HISS+SOC gives rhombohedral BaRh2Zn (11-20) (space group R3m) (4.4 Å thick) (remark: doubtful) a calculated direct band gap of 0.564 eV.

HSE12s gives orthorhombic ordered Cd0.6Zn0.4Se0.4Te0.6 (space group Imm2) a calculated direct band gap of 1.540 eV and a hole conductivity effective mass (directional harmonic mean) of 0.279 m₀.

HSE06 hybrid DFT gives tetragonal ordered HgS0.5Te0.5 (110) (space group I-42d) (8.8 Å thick) a calculated direct band gap of 1.453 eV.

HSE06 hybrid DFT predicts that the (110) surface of CaCuAs (space group I41md) (4.3 Å film) has a calculated direct band gap of 0.625 eV.

HISS gives the (100) surface of Sn2Ge3C (space group Imm2) (9.7 Å film) a calculated direct band gap of 0.630 eV.

HSE06 hybrid DFT gives tetragonal BaZnSe2 (101) (space group P4_2/m) (12.8 Å thick) a calculated direct band gap of 2.979 eV.

DFT-LDA gives a nanosheet of monoclinic ZrSn2S5Se (space group Cm) (1-layer) a calculated direct band gap of 0.781 eV.

r2SCAN meta-GGA gives trigonal ordered In0.25Ga0.5Al0.25P (11-20) (space group P3m1) (7.8 Å thick) a calculated direct band gap of 2.214 eV.

HSE06 hybrid DFT gives orthorhombic ordered Hg0.4Zn0.6S0.4Te0.6 (010) (space group Imm2) (8.5 Å thick) a calculated direct band gap of 1.353 eV.

HISS predicts that a (11-20) film of SrCuAs (about 8 Å thick (on the ordered crystal's own axes), with Sb for the outermost As) has a calculated direct band gap of 0.438 eV.

HISS predicts that hexagonal BiSF (space group P6_3mc) has a calculated direct band gap of 2.926 eV.

HISS gives monoclinic SrCuInS3 (010) (space group P2_1/m) (7.8 Å thick) a calculated direct band gap of 3.045 eV.

HSE06 hybrid DFT predicts that monoclinic RbAuSeS2 (space group C2/c) has a calculated direct band gap of 2.747 eV.

HSE06 hybrid DFT predicts that tetragonal Na3BrI2 (110) (space group I4/mmm) (6.3 Å thick) has a calculated direct band gap of 4.994 eV.

r²SCAN+D3(BJ)-ATM predicts that rhombohedral ordered Mg0.5Cd0.5Se0.5Te0.5 (11-20) (space group R3m) (8.8 Å thick) has a calculated direct band gap of 2.414 eV.

HISS gives orthorhombic Ag2S3 (010) (space group Fdd2) (12.3 Å thick) a calculated direct band gap of 2.951 eV.

DFT-LDA gives orthorhombic Al2GaPAs2 (010) (space group Imm2) (17.8 Å thick) a calculated direct band gap of 1.495 eV.

HISS+SOC gives the (100) surface of BaAgBi (space group P4/nmm) (5.0 Å film) a calculated direct band gap of 0.173 eV.

r2SCAN meta-GGA gives rhombohedral Mg2Pb3S4Se (11-20) (space group R-3m) (8.0 Å thick) (remark: doubtful: the cells may differ in a second way, such as a distortion that only some of them made, so their differences needn't come from the stated change) a calculated direct band gap of 2.024 eV.

GW (G0W0 from r²SCAN) gives the (100) surface of CdZn2Te3 (space group Cmc21) (6.6 Å film) a calculated direct band gap of 3.966 eV.

HISS predicts that monoclinic YO2 (010) (space group C2/m) (3.7 Å thick) has a calculated direct band gap of 4.919 eV.

r2SCAN meta-GGA gives tetragonal Cs2PdI2Cl4 (100) (space group I4/mmm) (16.1 Å thick) a calculated direct band gap of 1.054 eV.

vdW-DF3-opt2 gives orthorhombic ordered Si1.5Ge0.5C (100) (space group Pmn2_1) (9.3 Å thick) a calculated direct band gap of 0.455 eV.

HSE06 hybrid DFT predicts that monoclinic ordered Cd0.25Zn0.75S0.75Te0.25 (010) (space group Cm) (5.9 Å thick) has a calculated direct band gap of 3.045 eV.